With r²SCAN+rVV10, we obtain for monoclinic (P21/c) HfO2 with Nd on 6.25% of the cation sites and compensating vacancies on 1.56% of the O sites (clamped to the polar phase's (001) plane at 0% biaxial strain, in its own lowest orientation, one quasi-random Hf30Nd2O63 cell) a mean Born effective charge of Nd of 4.13 e, a mean Born effective charge of Hf of 5.11 e and a mean Born effective charge of O of -2.57 e.